At the r2SCAN meta-GGA level, spinel Y2MgTe4 shows a lattice thermal conductivity along a at 300 K by the Boltzmann equation in r2SCAN of 3.85 W/(m K), a lattice thermal conductivity along b at 300 K by the Boltzmann equation in r2SCAN of 3.85 W/(m K), a lattice thermal conductivity along c at 300 K by the Boltzmann equation in r2SCAN of 3.85 W/(m K), a free path beyond which half of the heat is carried at 300 K by the Boltzmann equation in r2SCAN of 130.1 nm, a mean lattice thermal conductivity with one isotope of each element at 300 K by the Boltzmann equation in r2SCAN of 3.91 W/(m K) and a share of the heat-carrying phonons' scattering that is by four-phonon collisions at 300 K by the Boltzmann equation in r2SCAN of 11.9 %.